We ran DFT-r2SCAN on Cr-doped polar orthorhombic Hf0.5Zr0.5O2 (Pca2₁) with Cr on 6.25% of cation sites and charge-compensating vacancies on 1.56% of O sites (fully relaxed Hf15Zr15Cr2O63 supercell, one special quasi-random structure) (remark: not checked against measurements) and found that its mean optical dielectric constant is 4.91.
When the reaction H2O* + Cl* → HCl* + OH* on the Al/Sc-terminated Al3Sc(111) surface is calculated with harmonic transition-state theory on optB88-vdW//rev-vdW-DF2 (remark: the same calculation in rev-vdW-DF2 missed its lab check on barriers), the log10 of the forward reaction rate per site in s⁻¹ at unit coverages and 200 °C is 3.4, the log10 of the forward reaction rate per site in s⁻¹ at unit coverages and 300 °C is 4.7, the log10 of the forward reaction rate per site in s⁻¹ at unit coverages and 400 °C is 5.6 and the log10(k_rev/s⁻¹) at 300 °C, per site at unit coverages is 9.0.
We ran ωB97M-V//ωB97X-D3(BJ) on the gas-phase ion-pair formation e⁻ + Co(CO)2(NO)(CNMe) → Co(CO)2(NO)⁺ + CNMe⁻ (as loosely held pieces) + e⁻ (CNMe: methyl isocyanide) (remark: not checked against measurements; far from the other functionals; spin-contaminated) and found that its minimum energy thermochemically required for the reaction at 0 K is 8.89 eV.
When the reaction O-H* + MoOF4 → O-MoOF3* + HF at a full inhibitor layer of (dimethylamino)trimethylsilane (bound by SiMe3(NMe2) + H* → SiC3H9* + C2H7N; 2.7 per nm²) on amorphous Al2O3 with 7.2×10¹⁴ OH/cm² (1.11 nm² periodic slab model) is calculated with rev-vdW-DF2//r²SCAN+rVV10 (remark: not checked against measurements; one patch of a glass that a learned potential made; the slab has a lower form), the transition-state energy relative to the separated reactants is 0.46 eV, the barrier height measured from the adsorbed state is 0.90 eV, the increase in TS energy caused by the inhibitor, relative to the uninhibited surface, each at its best site is 1.49 eV, the E(adsorbed products) − E(separated reactants) is -0.05 eV and the ΔEr for non-interacting reactants going to non-interacting products is 0.25 eV.